DFT results

[DFT-PBEsol] Mg2AsCl (space group P3m1): shear modulus (Hill average) = 11.65 GPa, Young's modulus (Hill average) = 32.25 GPa, elastic constant C11 = 79.27 GPa, elastic constant C12 = 37.18 GPa, elastic constant C13 = 23.79 GPa
[DFT (r2SCAN)] zinc blende boron antimonide: shear modulus (Hill average) = 90.95 GPa, Young's modulus (Hill average) = 211.6 GPa, elastic constant C11 = 198.1 GPa, elastic constant C12 = 58.10 GPa, elastic constant C44 = 108.4 GPa
[DFT-PBEsol] rhombohedral Al8P3NAs4 (space group #160) (remark: doubtful): shear modulus (Hill average) = 39.38 GPa, Young's modulus (Hill average) = 102.0 GPa, elastic constant C11 = 138.8 GPa, elastic constant C12 = 65.70 GPa, elastic constant C13 = 43.13 GPa, elastic constant C33 = 165.2 GPa
[PET-MAD-S 1.6 (machine-learned potential)] rock salt yttrium monotelluride: shear modulus (Hill average) = 16.85 GPa, Young's modulus (Hill average) = 46.30 GPa, elastic constant C11 = 147.7 GPa, elastic constant C12 = 17.99 GPa, elastic constant C44 = 3.51 GPa
[DFT-PBEsol] orthorhombic In2GaN2As (space group #44): shear modulus (Hill average) = 46.62 GPa, Young's modulus (Hill average) = 122.2 GPa, Poisson's ratio (Hill average) = 0.310, Vickers hardness (empirical estimate) = 7.040 GPa, longitudinal speed of sound in a polycrystal = 5.149 km/s, transverse speed of sound in a polycrystal = 2.700 km/s
[MACE-MPA-0 (machine-learned potential)] tetragonal V3PdCd8 (space group #123) (remark: not the ground state): shear modulus (Hill average) = 25.40 GPa, Young's modulus (Hill average) = 67.95 GPa, elastic constant C11 = 88.49 GPa, elastic constant C12 = 60.75 GPa, elastic constant C13 = 60.74 GPa, elastic constant C33 = 86.97 GPa
[EDIP (force field)] 3C-silicon carbide (space group #216): shear modulus (Hill average) = 152.1 GPa, Young's modulus (Hill average) = 372.6 GPa, energy relative to the P63mc structure = 0.00 meV/atom, Poisson's ratio (Hill average) = 0.225, Vickers hardness (empirical estimate) = 22.96 GPa, longitudinal speed of sound in a polycrystal = 11.56 km/s [observed: shear modulus 168.3 GPa (β, cubic), Young's modulus 480 GPa (β, zincblende), Poisson's ratio 0.16 (β, cubic, polycrystal, chemical vapor deposited), Vickers hardness 2550 kgf/mm² (β, ceramic, 2 kgf load, hot pressed), longitudinal speed of sound 11.2 km/s (cubic)]
[MACE-MPA-0 (machine-learned potential)] cubic LiMgPtSn (space group #216): shear modulus (Hill average) = 34.14 GPa, Young's modulus (Hill average) = 90.14 GPa, elastic constant C11 = 102.9 GPa, elastic constant C12 = 73.92 GPa, elastic constant C44 = 59.79 GPa, Poisson's ratio (Hill average) = 0.320
[MACE-MPA-0 (machine-learned potential)] tetragonal Sr2ZrSnO6 (space group #83): shear modulus (Hill average) = 83.43 GPa, Young's modulus (Hill average) = 208.8 GPa, elastic constant C11 = 225.1 GPa, elastic constant C12 = 88.50 GPa, elastic constant C13 = 86.89 GPa, elastic constant C33 = 292.8 GPa
[MACE-MPA-0 (machine-learned potential)] trigonal PbSiC2 (space group #156): shear modulus (Hill average) = 51.80 GPa, Young's modulus (Hill average) = 140.2 GPa, elastic constant C11 = 218.9 GPa, elastic constant C12 = 90.36 GPa, elastic constant C13 = 132.0 GPa, elastic constant C33 = 339.9 GPa
[PET-OMAD-S (machine-learned potential)] rhombohedral Be2Zn3Se2Te3 (space group #160): shear modulus (Hill average) = 28.61 GPa, Young's modulus (Hill average) = 73.60 GPa, elastic constant C11 = 97.18 GPa, elastic constant C12 = 36.89 GPa, elastic constant C13 = 33.20 GPa, elastic constant C33 = 117.1 GPa
[MACE-MPA-0+D3(BJ) (machine-learned potential)] CuNbO3 (space group Cc): shear modulus (Hill average) = 39.77 GPa, Young's modulus (Hill average) = 110.5 GPa, energy relative to the R-3c structure = -1.77 meV/atom, Poisson's ratio (Hill average) = 0.389, longitudinal speed of sound in a polycrystal = 6.043 km/s, transverse speed of sound in a polycrystal = 2.579 km/s
[PET-MAD-S 1.6 (machine-learned potential)] monoclinic Ti2WMoC4 (space group #12): shear modulus (Hill average) = 148.7 GPa, Young's modulus (Hill average) = 375.0 GPa, Poisson's ratio (Hill average) = 0.261, longitudinal speed of sound in a polycrystal = 7.307 km/s, transverse speed of sound in a polycrystal = 4.156 km/s, elastic Debye temperature = 634.0 K
[GFN1-xTB (tight binding)] monoclinic In6P5As (space group #8): shear modulus (Hill average) = 19.26 GPa, Young's modulus (Hill average) = 51.39 GPa
[DFT-PBEsol] trigonal Cd3MgZn2O6 (space group #157): shear modulus (Hill average) = 25.80 GPa, Young's modulus (Hill average) = 71.94 GPa, elastic constant C11 = 141.3 GPa, elastic constant C12 = 89.52 GPa, elastic constant C13 = 94.52 GPa
[SevenNet-l3i5 (machine-learned potential)] trigonal Co2Ag2AlSb (space group #156): shear modulus (Hill average) = 19.07 GPa, Young's modulus (Hill average) = 53.46 GPa, elastic constant C11 = 163.5 GPa, elastic constant C12 = 90.50 GPa, elastic constant C13 = 72.81 GPa, elastic constant C33 = 84.81 GPa
[DFT-PBEsol] monoclinic Ti2GeO6 (space group #5): shear modulus (Hill average) = 12.30 GPa, Young's modulus (Hill average) = 25.73 GPa, Poisson's ratio (Hill average) = 0.046, longitudinal speed of sound in a polycrystal = 3.010 km/s, transverse speed of sound in a polycrystal = 2.077 km/s, elastic Debye temperature = 261.1 K
[PET-OMat-S (machine-learned potential)] tetragonal ZrRuPtSi2 (space group #119): shear modulus (Hill average) = 85.19 GPa, Young's modulus (Hill average) = 221.8 GPa, elastic constant C11 = 290.8 GPa, elastic constant C12 = 157.9 GPa, elastic constant C13 = 112.0 GPa, elastic constant C33 = 331.7 GPa
[MACE-MPA-0+D3(BJ) (machine-learned potential)] Lu3NbO7 (space group Cmcm): shear modulus (Hill average) = 78.05 GPa, Young's modulus (Hill average) = 202.2 GPa
[SevenNet-0 (machine-learned potential)] ScCu2InO4 (space group P2/m): shear modulus (Hill average) = 31.95 GPa, Young's modulus (Hill average) = 88.58 GPa, Poisson's ratio (Hill average) = 0.386, longitudinal speed of sound in a polycrystal = 5.691 km/s, transverse speed of sound in a polycrystal = 2.450 km/s, elastic Debye temperature = 344.6 K
[DFT-PBEsol] monoclinic Mg4ZrSnO8 (space group #10): shear modulus (Hill average) = 80.87 GPa, Young's modulus (Hill average) = 203.7 GPa, Poisson's ratio (Hill average) = 0.259, longitudinal speed of sound in a polycrystal = 7.375 km/s, transverse speed of sound in a polycrystal = 4.204 km/s
[DFT-PBE] monoclinic HfSe2O6 (space group #14): shear modulus (Hill average) = 18.32 GPa, Young's modulus (Hill average) = 45.17 GPa, Poisson's ratio (Hill average) = 0.233, longitudinal speed of sound in a polycrystal = 3.338 km/s, transverse speed of sound in a polycrystal = 1.970 km/s
[WC] cubic Ga4As3P (space group #215): shear modulus (Hill average) = 43.97 GPa, Young's modulus (Hill average) = 109.2 GPa, elastic constant C11 = 111.8 GPa, elastic constant C12 = 49.91 GPa, elastic constant C44 = 55.62 GPa
[PET-MAD-S 1.6 (machine-learned potential)] rhombohedral Pb2CGe (space group #160): shear modulus (Hill average) = 22.98 GPa, Young's modulus (Hill average) = 60.34 GPa, elastic constant C11 = 83.81 GPa, elastic constant C12 = 36.63 GPa, elastic constant C13 = 36.99 GPa, elastic constant C33 = 96.26 GPa